According to RPBE//r²SCAN+rVV10, a neutral S atom on Si's site in Cl-covered Si(110) (1.25 nm² supercell) (remark: r2SCAN+rVV10 missed its lab check; includes a rearrangement of the surface; includes the strain of a crowded layer) has an E<sub>seg</sub> (layer 6 → layer 2), negative if favorable of -0.31 eV, an energy change on moving the atom from the sixth to the fourth layer of -0.04 eV and an E<sub>seg</sub>(6→1) with the top-site Cl removed as ½ Cl<sub>2</sub>, negative if favourable of -0.87 eV. According to rev-vdW-DF2//r²SCAN+rVV10, the reaction O-Ti(NMe2)3* + H2O → O-Ti(NMe2)2(OH)* + HNMe2 (co-reactant's ligand exchange; following O-H* + Ti(NMe2)4 → O-Ti(NMe2)3* + HNMe2; the grafted Ti is bonded to two O of the surface) on hydroxylated monoclinic ZrO<sub>2</sub>(-111) surface bearing 4.5 bridging OH per nm² (cell area 1.33 nm²) (remark: not checked against measurements) has an adsorption energy prior to reaction (negative values indicate binding) of -1.07 eV, a net energy change from isolated reactants to isolated products of -0.53 eV, an E<sub>rxn</sub> at the preferred site among those considered (non-interacting reactants to non-interacting products) of -0.82 eV and an energy of reaction with all products still adsorbed, relative to the isolated reactants of -0.35 eV. At the DD-r²SCAN level, the complex formed by a substitutional Ca impurity at the Al site and a substitutional Ca impurity at the Al site (Ca<sub>Al</sub>–Ca<sub>Al</sub>) in AlN (charge-state-specific ground-state geometry) (remark: not checked against measurements) shows a (0/1−) charge transition level above the VBM of 1.54 eV, a ∂(ε(0/-1) − E<sub>VBM</sub>)/∂P of 5 meV/GPa and a pressure dependence of the (0/-1) level depth below E<sub>C</sub>, d(E<sub>C</sub> − E<sub>T</sub>)/dP of 39 meV/GPa. At the r²SCAN on HSE06 geometries level, a substitutional Y impurity at the Hf site (Y<sub>Hf</sub>) in HfZrO<sub>4</sub> (Pc, #7) (polar orthorhombic phase, Hf and Zr in alternate (001) planes, charge 0, spin 1/2, about C1 symmetry, nucleus: Y with 7 O at 2.15 to 2.43 Å, part of the defect, 4.66 Å from the atom with the most spin) (remark: a lower, rearranged state exists; the defect's images may have set the spin's place; the isotropic part lacks core polarization) shows a ⁸⁹Y Fermi contact coupling a<sub>iso</sub> of -2.59 MHz and a ⁸⁹Y dipolar hyperfine coupling constant T (A∥ = A<sub>iso</sub> + 2T) of -1.59 MHz. According to transition-state theory on RPBE//r²SCAN+rVV10, the reaction NH3(g) + C2H5* → NH2* + C2H6(g) (exchange with a surface group; the molecule's H atom bonds to the surface group's C atom, and the rest of the molecule stays on the surface) at a surface Ga atom on GaN(0001) surface with spectator H adatoms away from the reaction site (H on 3 of every 4 surface atoms, including a neighbouring Ga, 1.05 nm² slab cell) (remark: not checked against measurements; the barrier may be largely the molecule's release from another site) has a common logarithm of the barrier-crossing frequency per free site, in s⁻¹, from the gas at 1 Torr and 700 °C of 0.9, a common logarithm of the barrier-crossing frequency per free site, in s⁻¹, from the gas at 1 Torr and 900 °C of 1.2, a common logarithm of the barrier-crossing frequency per free site, in s⁻¹, from the gas at 1 Torr and 1100 °C of 1.5, a log10 k<sub>ads</sub>→TS (k in s⁻¹) at 700 °C of 6.0, a log10 k<sub>ads</sub>→TS (k in s⁻¹) at 900 °C of 7.2 and a log10 k<sub>ads</sub>→TS (k in s⁻¹) at 1100 °C of 8.0. At the r²SCAN level, Mn_Al at the As core of the 90° Shockley partial dislocation in AlAs (F-43m, #216) (Burgers vector 1/6⟨112⟩, line along ⟨110⟩, glide plane (111), core structure: glide set, with the double-period reconstruction, one defect per 16.1 Å of line) (remark: not checked against measurements) shows a (+1/0) transition level above the bulk valence band maximum for the defect in bulk material of 0.06 eV and a (0/-1) transition level above the bulk valence band maximum for the defect in bulk material of 0.38 eV. According to PBEsol on r²SCAN geometries, interstitially incorporated Ta in amorphous Ta<sub>2</sub>N (relaxation started from the biggest holes in the network, averaged over sites) (remark: not checked against measurements; a learned potential made the glass; the glass settled further at some sites) has a solution energy referenced to bulk Ta of -0.08 eV. At the r²SCAN-D4/SMD//B3LYP-D4 level, the reaction of the HF<sub>2</sub>⁻ anion with HfF<sub>3</sub>–OHf(OH)<sub>3</sub> (model compound for HfO<sub>2</sub>) that cleaves the Hf–O linkage in water (plus 3 explicit H2O, etchant conc. 1 M, route beginning with attachment of the incoming group to the metal) (remark: this method missed its lab check; includes the metal's uptake of water; the metal may hold too few waters; forms with a further bridge, which can be much lower, were left out) shows a ΔG(separated reactants → reactant complex) at 25 °C of -107.5 kJ mol⁻¹, a relative Gibbs energy of TS1 (Hf-F bond forming and H transfer, 25 °C, separated reactants taken as zero) of -81.9 kJ mol⁻¹, a ΔG of the first intermediate (bond unbroken, new non-aqua ligand on the metal) vs. separated reactants at 25 °C of -176.9 kJ mol⁻¹, a free energy of the second transition state (Hf–F bond formation and hydrogen transfer) with respect to the isolated reactants at 25 °C of -137.3 kJ mol⁻¹, a ΔG(separated reactants → Int2) at 25 °C, with the bond still intact and a new ligand other than water on the metal of -201.0 kJ mol⁻¹ and a free energy of the third transition state (Hf-O bond breaking) with respect to the isolated reactants at 25 °C of -147.0 kJ mol⁻¹. According to r²SCAN, the complex formed by a substitutional Si impurity at the In site and a substitutional Mg impurity at the In site (Si<sub>In</sub>–Mg<sub>In</sub>) in InP (charge 0, Cs symmetry, local vibrational mode: the 6th highest of 12 found about its light atoms) (remark: further local modes may be missing; may lie within the host's longitudinal optical band) has a ν<sub>harm</sub> of 347 1/cm and a harmonic mode frequency ω (defect Mg as ²⁶Mg instead of ²⁴Mg) of 346 1/cm. According to HSE06, an Ag interstitial (Ag<sub>i</sub>) in Al<sub>7</sub>BN<sub>8</sub> (Cm, #8) (alloy with ordered site occupancies) (remark: a lower state may be missing; this method missed its lab check on levels) has a luminescence band width at 300 K for capture of a hole by the defect with charge 0 of 0.83 eV. According to r²SCAN, the complex formed by a substitutional Na impurity at the Mg site and a substitutional B impurity at the Mg site (Na<sub>Mg</sub>–B<sub>Mg</sub>) in MgO (charge -1, Cs symmetry, local vibrational mode: the 3rd highest of 3) (remark: its lab check passed, but had no case like this; may lie within the host's longitudinal optical band) has a ν<sub>harm</sub> of 718 1/cm and a harmonic vibrational frequency with the defect's ¹¹B replaced by ¹⁰B of 736 1/cm. At the rev-vdW-DF2//r²SCAN+rVV10 level, the etch step (*Ge)2(*GeH)GeH + HCl(g) → (*Ge)2GeHCl + *GeH2 (HCl breaking the Ge-Ge dimer bond) on H-terminated Ge(100)-(2×1) (one H per dimer atom) (cell area 1.28 nm²) (remark: r2SCAN+rVV10 missed its lab check on barriers; a lower path may exist) shows a forward barrier from the adsorbed state of 1.28 eV and an overall energy barrier (largest rise from any state to a later one) of 1.28 eV. At the harmonic transition-state theory on RPBE//rev-vdW-DF2 level, the reaction Ta(CH3)3Cl2* → Ta(CH2)(CH3)2Cl2* + H* on Si-terminated TaSi2(10-12) precovered with 6.5 CH3 per nm² (1.53 nm² cell) (remark: the surface itself rearranges; the layer rearranges into a higher form than its reference, and a lower one may exist; a lower path, on which other bonds change too, may exist; may be too fast, as any rise to the separated fragments isn't counted) shows a log10 of the probability of reaction per impinging gas molecule at 300 °C, provided the layer does not block it of -46.6. At the PBE0-D3(BJ)/SMD//B3LYP-D4 level, aqueous-phase rupture of the Ge–N linkage in GeF<sub>3</sub>-NH<sub>2</sub>, a molecular model of surface-oxidised germanium nitride, by HF together with H<sub>3</sub>O⁺ (associative mechanism, 3 additional explicit waters, preformed etchant complex at 1 mol/L) (remark: this method missed its lab check; in ωB97M-V/SMD it lies below a neighboring minimum, so is no barrier from that side) shows a ΔG of TS2 vs. separated reactants (H transfer, 25 °C) of -11.3 kJ mol⁻¹. At the r²SCAN level, Mo on W's site next to interstitial H in 2H-WS2 (P63/mmc) (2H polytype, at the measured lattice, charge +1, Cs symmetry, local vibrational mode: the 3rd highest of 5) shows a fractional contribution of the defect's hydrogen atom to the kinetic energy of the mode of 0.95 and a tilt of the defect H atom's oscillation direction away from the c-axis of 0 °. According to PBEsol ΔSCF on HSE06+D3(BJ) geometries, a W atom (bonded to 5 Se at 2.49 to 2.54 Å and 1 W at 3.09 Å; 2.5 Å from the defect's centre; 3.1 Å into the monolayer WSe2 from the other interface) at a Se vacancy (charge -1; spin moment 1 μB; 1.6 Å into the monolayer WSe2 from the interface) in a stack of 1L WSe<sub>2</sub> covered by amorphous HfO<sub>2</sub> (remark: atoms' shifts narrowly missed their lab check; one small model of the interface; the mean of any spin-split line) has a change in the same atom's W 4f binding energy on introducing the defect of -0.66 eV. At the HSE06 ΔSCF on r²SCAN+rVV10 geometries level, a C atom (in C4H10AlO; bonded to 3 H and C; one of 2 alike) of the adsorbed product of the step O-H* + AlMe2(OiPr) → O-AlMe(OiPr)* + CH4 on hydroxylated β-Ga2O3(010), with 5.8 terminal OH and 5.8 bridging OH per nm² (coverage 0.73 per nm²) (remark: its lab check passed, but had no case like this; the product may have lower forms) shows a C 1s core ionization energy (relative to the vacuum level of the surface with no adsorbate, calibrated using one experimental peak) of 289.75 eV. At the LDA level, a parallel two-layer stack with SnSe<sub>2</sub> (AbC) below and MgBr<sub>2</sub> (AbC) above (stacking listed bottom to top, anions in uppercase, layers strained to a common in-plane lattice constant) (remark: not checked against measurements) shows an interlayer distance between facing atomic planes of 3.083 Å, a potential step (top vacuum minus bottom vacuum) of 176.8 mV, a rigid-layer shear mode frequency of 15.2 1/cm and a wavenumber of the rigid-layer breathing mode of 29.3 1/cm. At the r²SCAN+rVV10 with HSE06 band edges level, Bi on Al's site in Al4Sb3As (P-43m) (an ordered alloy) shows a zero-phonon line for electron capture in charge state +1 of 0.80 eV, a relaxation energy E<sub>rel</sub> (electron capture, initial charge +1) of 0.11 eV, a mean phonon energy of the q → q − 1 electron-capture transition with q = +1 of 27 meV, a Huang–Rhys factor (lower bound) for electron capture in the +1 charge state of 4.2, a classical CC-diagram barrier to nonradiative electron trapping by a defect of charge +1 of 1.03 eV and a luminescence band width at 300 K for capture of an electron by the defect with charge +1 of 0.19 eV. At the harmonic transition-state theory on rev-vdW-DF2 level, the reaction Pt(CH3)3(Cp)* → Pt(cyclo[CCHCHCHCH])(CH3)3* + H* on Pt(111) (remark: this method missed its lab check on barriers; the barrier may be too low, as DFT didn't follow the whole path) shows a log10 of the forward rate constant in s⁻¹ at 200 °C of 8.0, a log10 of the forward rate constant in s⁻¹ at 300 °C of 8.9, a log10 of the forward rate constant in s⁻¹ at 400 °C of 9.5 and a log10 of the reactive sticking coefficient at 300 °C of 0.0. According to r²SCAN, P bound to the Al vacancy in TiAl<sub>3</sub> (I4/mmm, #139) (most stable Al vacancy site, P with 4 Ti and 8 Al neighbors) has a minimum P-Ti distance of 2.52 Å, a minimum P-Al distance of 2.92 Å and a d(P–V_Al) with the vacancy at the nearest ideal Al site of 0.00 Å. According to r²SCAN+rVV10, a substitutional Ir impurity at the As site (Ir<sub>As</sub>) in monoclinic As<sub>2</sub>Se<sub>3</sub> (P2<sub>1</sub>/c, #14) (4e Wyckoff site, 3 Se neighbours, mean distance 2.43 Å) has a Bader charge on Ir for defect charge state q = 0 of 0.19 e, a Bader charge on Ir for defect charge state q = -2 of 0.02 e and a Bader charge on Ir for defect charge state q = -3 of -0.04 e. According to HISS, antisite As on the Ga sublattice (As<sub>Ga</sub>) in CuAu-I ordered InGaAs<sub>2</sub> (total spin moment of 1 μB in the +1 charge state and 0 μB in the 0 charge state) (remark: such barriers missed their lab check, and real ones can be far lower) has a classical e⁻ capture barrier (CCD curve crossing, q<sub>initial</sub> = +1) of 0.01 eV, a Marcus barrier for electron capture in charge state +1 of 0.01 eV, a classical hole trapping barrier from configuration-coordinate potential energy curves, defect charge 0 before capture of 0.81 eV and a hole capture barrier from Marcus theory (initial charge state 0) of 0.69 eV. According to TASK, In_Hf defect near the interface between amorphous HfO<sub>2</sub> and the amorphous InGa<sub>3</sub>Zn<sub>2</sub>O<sub>8</sub> beneath it (0.6 Å deep in the a-HfO<sub>2</sub> layer measured from interface 2, bonded to 6 O) (remark: one site in one model; includes a wider rearrangement of the stack; involves a charge at which the stack's own anions bond to each other; not converged with the cell's size; the same calculation in HSE06 missed its lab check) has a +1/-1 trap level above the valence band edge of amorphous InGa<sub>3</sub>Zn<sub>2</sub>O<sub>8</sub> of 0.69 eV.